We ran r2SCAN with semicore states on an O atom (bonded to 2 In and 2 Ga at 1.86 to 2.34 Å) in a-InGaZnO4 (defect-free, quenched sample 5) (remark: such values missed their lab check; a learned potential made the glass) and found that its ¹⁷O quadrupolar coupling constant C_Q is 3.21 MHz.